Calculated properties

Crystal	System	Method	Remark	Energy above the polar Pca2_1 film [meV per formula unit]
beryllium-doped tetragonal Hf0.5Zr0.5O2 (space group P42/nmc) with Be on 3.12% of its cation sites and compensating vacancies on 1.56% of its O sites	lattice-matched to the polar phase's (001) plane under 0% biaxial strain, own minimum-energy orientation, cation disorder from a single Zr16Hf15BeO63 SQS	DFT (PBEsol)	the same calculation in r2SCAN+rVV10 missed its lab check; the tetragonal cell is distorted, and is tetragonal only on average	18.0
Ti-substituted Pbca Hf0.5Zr0.5O2 (antipolar orthorhombic), Ti/(all cations) = 12.5%	lattice-matched to the polar phase's (111) plane under -2% biaxial strain, own minimum-energy orientation, cation disorder from a single Hf14Zr14Ti4O64 SQS	DFT-LDA	not checked against measurements	-18.6
Ti-substituted Pbca HfO2 (antipolar orthorhombic), Ti/(all cations) = 6.25%	lattice-matched to the polar phase's (001) plane under +2% biaxial strain, own minimum-energy orientation, cation disorder from a single Hf30Ti2O64 SQS	r2SCAN+rVV10	not checked against measurements	-19.1
(La,Nb)-codoped HfO2 in the non-polar Pbcn phase, with La on 6.25% and Nb on 6.25% of cation sites	lattice-matched to the polar phase's (001) plane under -2% biaxial strain, own minimum-energy orientation, cation disorder from a single Hf28La2Nb2O64 SQS	HSE06 on r2SCAN+rVV10 geometries	not checked against measurements	-45.6
polar orthorhombic (Pca21) Hf0.5Zr0.5O2 with Ba on 3.12% of the cation sites and compensating vacancies on 1.56% of the O sites	clamped to the polar phase's (111) plane at +2% biaxial strain, in its own lowest orientation, one quasi-random Zr16Hf15BaO63 cell	DFT (PBEsol)	not checked against measurements	0.0
lanthanum-doped tetragonal HfO2 (space group P42/nmc) with La on 6.25% of its cation sites and compensating vacancies on 1.56% of its O sites	lattice-matched to the polar phase's (001) plane under -1% biaxial strain, own minimum-energy orientation, cation disorder from a single Hf30La2O63 SQS	r2SCAN+rVV10	this method missed its lab check; the tetragonal cell is distorted, and is tetragonal only on average	34.5
polar orthorhombic (Pca21) Hf0.5Zr0.5O2	clamped to the polar phase's (101) plane at +3% biaxial strain, in its own lowest orientation, one quasi-random Hf16Zr16O64 cell	DFT (PBEsol)	not checked against measurements	0.0
HfO2 with the monoclinic P21/c structure, N incorporated on 3.12% of anion sites, O-site vacancies (1.56%) providing charge compensation	constrained to polar-phase (111) (ε_biaxial = 0%), own most stable orientation, Hf32O61N2 per cell	DFT (PBEsol)	not checked against measurements; the monoclinic phase is strongly distorted	32.2
scandium-doped tetragonal Hf0.5Zr0.5O2 (space group P42/nmc) with Sc on 12.5% of its cation sites and compensating vacancies on 3.12% of its O sites	lattice-matched to the polar phase's (111) plane under +2% biaxial strain, own minimum-energy orientation, cation disorder from a single Hf14Zr14Sc4O62 SQS	r2SCAN+rVV10	this method missed its lab check; the polar phase is strongly distorted; the tetragonal cell is distorted, and is tetragonal only on average	-13.9
Al-doped polar orthorhombic HfO2 (Pca2₁) with Al on 12.5% of cation sites and charge-compensating vacancies on 3.12% of O sites	lattice-matched to the polar phase's (001) plane under -2% biaxial strain, own minimum-energy orientation, cation disorder from a single Hf28Al4O62 SQS	DFT (PBEsol)	not checked against measurements; a more distorted form of the stress-free polar phase is lower	-10.6
Hf0.5Zr0.5O2 with the monoclinic P21/c structure, Lu acceptors on 6.25% of the cation sublattice, O-site vacancies (1.56%) providing charge compensation	lattice-matched to the polar phase's (001) plane under +2% biaxial strain, own minimum-energy orientation, cation disorder from a single Hf15Zr15Lu2O63 SQS	r2SCAN meta-GGA	not checked against measurements	-80.9
monoclinic (P21/c) Hf0.5Zr0.5O2 with Zn on 3.12% of the cation sites and compensating vacancies on 1.56% of the O sites	clamped to the polar phase's (001) plane at -2% biaxial strain, in its own lowest orientation, one quasi-random Zr16Hf15ZnO63 cell	DFT-LDA	not checked against measurements	-30.0
Ca-doped polar orthorhombic HfO2 (Pca2₁) with Ca on 6.25% of cation sites and charge-compensating vacancies on 3.12% of O sites	lattice-matched to the polar phase's (111) plane under -2% biaxial strain, own minimum-energy orientation, cation disorder from a single Hf30Ca2O62 SQS	r2SCAN meta-GGA	not checked against measurements	0.0
tetragonal (P42/nmc) HfO2 with Y on 6.25% of the cation sites and compensating vacancies on 1.56% of the O sites	clamped to the polar phase's (111) plane at -1% biaxial strain, in its own lowest orientation, one quasi-random Hf30Y2O63 cell	HSE06 on r2SCAN+rVV10 geometries	the same calculation in r2SCAN+rVV10 missed its lab check; the tetragonal cell is distorted, and is tetragonal only on average	29.0
antipolar orthorhombic (Pbca) Hf0.5Zr0.5O2 with Sr on 3.12% of the cation sites and compensating vacancies on 1.56% of the O sites	clamped to the polar phase's (001) plane at +2% biaxial strain, in its own lowest orientation, one quasi-random Zr16Hf15SrO63 cell	r2SCAN+rVV10	not checked against measurements	-29.5
magnesium-doped tetragonal Hf0.5Zr0.5O2 (space group P42/nmc) with Mg on 6.25% of its cation sites and compensating vacancies on 3.12% of its O sites	lattice-matched to the polar phase's (001) plane under -2% biaxial strain, own minimum-energy orientation, cation disorder from a single Hf15Zr15Mg2O62 SQS	DFT (PBEsol)	the same calculation in r2SCAN+rVV10 missed its lab check	-9.8
Y-doped polar orthorhombic Hf0.5Zr0.5O2 (Pca2₁) with Y on 12.5% of cation sites and charge-compensating vacancies on 3.12% of O sites	lattice-matched to the polar phase's (001) plane under 0% biaxial strain, own minimum-energy orientation, cation disorder from a single Hf14Zr14Y4O62 SQS	r2SCAN+rVV10	not checked against measurements	0.0
tetragonal (P42/nmc) ZrO2 with Ga on 6.25% of the cation sites and compensating vacancies on 1.56% of the O sites	clamped to the polar phase's (001) plane at -3% biaxial strain, in its own lowest orientation, one quasi-random Zr30Ga2O63 cell	r2SCAN meta-GGA	the same calculation in r2SCAN+rVV10 missed its lab check	-35.5
Gd-doped polar orthorhombic HfO2 (Pca2₁) with Gd on 6.25% of cation sites and charge-compensating vacancies on 1.56% of O sites	lattice-matched to the polar phase's (001) plane under 0% biaxial strain, own minimum-energy orientation, cation disorder from a single Hf30Gd2O63 SQS	r2SCAN+rVV10	not checked against measurements	0.0
antipolar orthorhombic (Pbca) Hf0.5Zr0.5O2 doped with 12.5 cat.% Gd, charge-compensated by oxygen vacancies on 3.12% of the O sites	lattice-matched to the polar phase's (001) plane under +2% biaxial strain, own minimum-energy orientation, cation disorder from a single Hf14Zr14Gd4O62 SQS	r2SCAN+rVV10	not checked against measurements	-16.3
In-doped polar orthorhombic HfO2 (Pca2₁) with In on 6.25% of cation sites and charge-compensating vacancies on 1.56% of O sites	lattice-matched to the polar phase's (111) plane under +2% biaxial strain, own minimum-energy orientation, cation disorder from a single Hf30In2O63 SQS	r2SCAN meta-GGA	not checked against measurements	0.0
polar Pca2₁ phase of HfO2 with 12.5 cat.% Ce	lattice-matched to the polar phase's (111) plane under 0% biaxial strain, own minimum-energy orientation, cation disorder from a single Hf28Ce4O64 SQS	DFT-LDA	not checked against measurements	0.0